{"compound": "ScInGa2O6", "space_group": "R3, No. 146", "system": "R3 atomic arrangement with 100% mixed pairs", "method": "PBEsol", "energy relative to the R3 order with 54% unlike pairs [meV/atom]": -12.93}
{"compound": "InGa2AlO6", "space_group": "R3, No. 146", "system": "R3 atomic arrangement with 23% mixed pairs", "method": "PBEsol", "energy relative to the R3 order with 54% unlike pairs [meV/atom]": 3.216}